Computed values

Calculations on Al1 Ga1 In1 P3 (P3m1) with MACE-MPA-0 (machine-learned potential) yield a ΔE_f of -0.40 eV atom⁻¹.

With PBE, we obtain for CdHgSnTe4 (I-4) a ΔE_f of -0.33 eV atom⁻¹.